Simulation summary

Calculations on CaRu3B2 (P6/mmm) with GGA-PBEsol yield a DOS near E$_F$ (about ±0.2 eV) of 1.004 states/eV per atom, a VRH shear modulus G of 77.45 GPa, a polycrystalline Young's modulus (Hill) of 207.7 GPa, an elastic tensor component C$_{11}$ of 283.9 GPa, an elastic tensor component C$_{12}$ of 200.0 GPa and an elastic tensor component C$_{13}$ of 156.8 GPa.

Calculations on Sr2AsCl (R-3m) with PBEsol+D3 yield a Debye temperature from elastic wave velocities of 242.1 K.

With GGA-PBEsol, we obtain for ScLiSe$_2$ (R-3m, #166) a lowest Γ-point phonon frequency excluding acoustic modes (imaginary reported as negative) of 130.8 cm⁻¹, a mean clamped-ion dielectric constant of 8.554, a directionally averaged lattice thermal conductivity κ$_L$ at room temperature of 3.478 W/mK, an in-plane (⊥ c) lattice thermal conductivity at room temperature of 4.327 W/mK, a κ$_L$ along the c axis at room temperature of 1.781 W/mK and an average lattice thermal conductivity of the isotopically pure crystal at room temperature of 3.547 W/mK.

Calculations on SnTi$_2$O$_6$ (Ima2, #46) with GGA-PBEsol yield a conduction-band effective mass of 1.46 m0.

Calculations on wurtzite BP (P63mc) (+3% uniaxial strain along [11-20], other dimensions held) with HSE06 yield a calculated band gap of 1.5 eV. As measured, unstrained BP (zinc blende, F-43m) has a band gap of 2.0 eV.

Calculations on In$_2$Au$_2$B (Immm, #71) with rVV10 (remark: doubtful: it includes the strain energy of another functional's geometry) yield a formation enthalpy of 0.4 eV per atom.

Calculations on Ga$_6$PAs$_2$Sb$_3$ (P3m1, #156) with GGA-PBEsol yield a lowest Γ-point phonon frequency excluding acoustic modes (imaginary reported as negative) of 31.85 cm⁻¹, a directionally averaged lattice thermal conductivity κ$_L$ at room temperature of 15.46 W/mK, an in-plane (⊥ c) lattice thermal conductivity at room temperature of 17.35 W/mK and an average lattice thermal conductivity of the isotopically pure crystal at room temperature of 15.73 W/mK.

Calculations on NbTa$_2$CN$_2$ (Cm, #8) with GGA-PBEsol yield a volume per atom of 11 Å^3/atom.